First-principles data

Compound  Symmetry  System  Functional  Result
Cs4ClBr3  Cmmm  ε_biax = -1% in the (001) plane  DFT-PBE  length of lattice vector a 8.600 Å; unit cell dimension b 17.19 Å; length of lattice vector c 4.357 Å; density 4.159 g/cm^3; mean NN distance 3.712 Å; smallest first-neighbour distance of chlorine 3.693 Å
LiPb  P4/mmm  -  DFT-r2SCAN  longitudinal wave velocity of the polycrystalline aggregate 2.595 km/s; vt (polycrystal) 1.309 km/s; Debye temperature from elastic constants 155.4 K
La2Bi  I4/mmm  +2.25% biaxial strain in (001), no Poisson relaxation  DFT-PBEsol  density of states N(E) averaged over approximately EF ± 0.2 eV 1.404 states/eV per atom; strain-induced change in total energy 10.68 meV per atom; mean in-plane stress (negative in compression) 2.374 GPa
titanium arsenide  Fm-3m  -  DFT-r2SCAN  density of states N(E) averaged over approximately EF ± 0.2 eV 0.765 states/eV per atom; mean carrier speed at the Fermi energy 4.513 10⁵ m/s